Simulation summary

crystal & case & theory & remark & (+3/+2) charge transition level above the VBM of orthorhombic Hf0.5Zr0.5O2 [eV] & (+2/+1) charge transition level above the VBM of orthorhombic Hf0.5Zr0.5O2 [eV] & (+1/0) charge transition level above the VBM of orthorhombic Hf0.5Zr0.5O2 [eV] \\
\hline
O vacancy with added N near the interface of orthorhombic Hf0.5Zr0.5O2(100) on amorphous SiO2 & in orthorhombic Hf0.5Zr0.5O2, 0.3 Å from interface 1 & r²SCAN & one site in one model; a metastable level in HSE06; includes a wider rearrangement of the stack; the same calculation in HSE06 missed its lab check & 1.55 & 1.34 & 1.26 \\